First-principles data

| Crystal | Symmetry | Case | Theory | Remark | Result |
|---|---|---|---|---|---|
| W2SnS3Se3 | Cm | - | HSE06+D3(BJ) | - | computed E_g 0.93 eV |
| AlAuSe2 | P-4m2, No. 115 | - | rVV10 | without LO-TO splitting | top zone-centre optical mode 268 cm⁻¹ |
| La3SnO2 | Fmmm | - | DFT (PBEsol) | - | DOS near E_F (about ±0.4 eV) 0.450 states/eV per atom |
| AlB3N4 | Pm | - | HSE06+BSE | - | BSE refractive index at 589 nm 2.335 |
| ordered Zn0.5Cd0.5O | P4/mmm, No. 123 | [001] axis strained uniaxially by +2.4% | HSE06 hybrid DFT | - | volume per atom 11.7 Å3/atom |
| NbHfTa2C2 | P-1, No. 2 | - | DFT (PBEsol) | - | DOS near E_F (about ±0.4 eV) 0.422 states/eV per atom; modulus of rigidity (Hill average) 95.68 GPa; isotropic Young's modulus in the Voigt–Reuss–Hill (VRH) scheme 251.4 GPa; highest Gamma-point phonon wavenumber of the calculated cell 687.6 cm⁻¹; mixing energy relative to TaNbC and TaHfC in the C2/m structure -4.697 meV/atom; isotropic Poisson ratio (VRH) 0.314 |
| PtCo3Fe2 | P4mm, No. 99 | - | DFT (PBEsol) | doubtful: it relaxed to a cell whose proportions differ from the given one's by over 8% | lowest Γ-point phonon frequency excluding acoustic modes (imaginary reported as negative) 89.43 cm⁻¹ |
| CdBeGeS3O | P1, No. 1 | ε_biax = -1% in the (010) plane | r2SCAN meta-GGA | - | lowest Γ-point phonon frequency excluding acoustic modes (imaginary reported as negative) 81.42 cm⁻¹; average high-frequency dielectric constant 5.222; long-wavelength index of refraction (isotropic average) 2.285 |
| InLi5F8 | I-4m2, No. 119 | - | HISS | - | computed lowest direct bandgap 9.258 eV; reciprocal of the direction-averaged inverse hole effective mass 3.344 m_e |
| ordered Al0.75In0.25Sb | P-43m, No. 215 | - | HSE06 hybrid DFT | doubtful: it includes the strain energy of another functional's geometry | mixing energy relative to InSb and AlSb in the F-43m structure 6.207 meV/atom |
| BiInK2I6 | R-3, No. 148 | - | HSE06 hybrid DFT | - | computed lowest direct bandgap 1.630 eV |
| MgCa4Te5 | Immm, No. 71 | under biaxial strain of +2% in the (001) plane, other dimensions fixed | PET-OMat-S (machine-learned potential) | - | ΔE vs. the undeformed cell 6.836 meV/atom; avg. in-plane stress (+ = tension) 1.659 GPa |
| Fe2YSiP | I4mm, No. 107 | - | HISS | - | volume per atom 13.8 Å3/atom |
| Ru2MoTi | Cmcm, No. 63 | - | HISS | - | DOS near E_F (about ±0.2 eV) 0.521 states/eV per atom |
| GaAl2PtSr2 | P-6m2, No. 187 | - | MACE-MPA-0 (machine-learned potential) | without LO-TO splitting | top zone-centre optical mode 274 cm⁻¹ |
| GaAl3N4 | R3m | +2% biaxial strain in the (0001) plane, other dimensions held | r2SCAN meta-GGA | - | average nearest-neighbor distance 1.911 Å; distance from gallium to the closest atom in its first coordination shell 1.955 Å; distance from gallium to the furthest atom in its first coordination sphere 1.974 Å |
| platinum disulfide | Fd-3m, No. 227 | - | HSE06 hybrid DFT | - | computed lowest direct bandgap 2.229 eV |
| NiCr2 | Fmmm, No. 69 | - | AM05 | - | volume per atom 10.7 Å3/atom |
| Pb3Mo2Sb | Fmm2, No. 42 | - | r2SCAN meta-GGA | without LO-TO splitting | top zone-centre optical mode 194 cm⁻¹ |
| AlMoNbTi | P4mm, No. 99 | +3.6% shear deformation between [001] and [110] | r2SCAN meta-GGA | without LO-TO splitting | top zone-centre optical mode 322 cm⁻¹ |
| SnZnS2 | R3m | at 1 GPa | HSE06 hybrid DFT | - | computed lowest direct bandgap 1.812 eV |
| NiScLiSi | F-43m, No. 216 | - | HSE06 hybrid DFT | - | computed lowest direct bandgap 1.391 eV |
| AgNiTi2 | Fm-3m, No. 225 | - | PET-OMat-S (machine-learned potential) | - | formation enthalpy -0.02 eV/atom |
| AlV | Cmmm, No. 65 | - | DFT (PBEsol) | - | bulk elastic modulus 154 GPa |
| Mo5V3 | P4/mmm, No. 123 | - | HSE06 hybrid DFT | - | bulk elastic modulus 262 GPa |
| KCsBrI | R3m, No. 160 | - | HSE06+BSE | - | BSE refractive index at 589 nm 1.884 |
| PbCdF6 | R-3, No. 148 | at the lattice parameters of MgPbF6 | DD-r2SCANH | - | computed E_g 6.84 eV |
| ZnCaSi2N4 | I-4, No. 82 | - | PET-MAD-S 1.6 (machine-learned potential) | - | modulus of rigidity (Hill average) 84.72 GPa; isotropic Young's modulus in the Voigt–Reuss–Hill (VRH) scheme 216.9 GPa; elastic stiffness c11 312.2 GPa; elastic stiffness c12 93.44 GPa; elastic stiffness c13 138.8 GPa; elastic stiffness c33 166.8 GPa |
| InScKCsCl6 | R3, No. 146 | - | r2SCAN+rVV10 | doubtful | conduction-band effective mass 1.73 m_e |
| GaTlAg2SSe3 | P1, No. 1 | - | r2SCAN meta-GGA | - | density 6.046 g cm⁻³; average nearest-neighbor distance 2.437 Å; lattice parameter a 5.974 Å; b-axis lattice constant 6.069 Å; c lattice constant 7.130 Å; average nearest-neighbor distance at the 4-coordinate Tl site 2.660 Å |
| AlRhRuNb | I-4m2, No. 119 | at the lattice parameters of NbRuNiAl | DFT (PBEsol) | - | lowest Γ-point phonon frequency excluding acoustic modes (imaginary reported as negative) 166.6 cm⁻¹ |
| TaVW2 | Imm2 | - | MACE-MPA-0 (machine-learned potential) | - | lowest Γ-point phonon frequency excluding acoustic modes (imaginary reported as negative) 138.2 cm⁻¹ |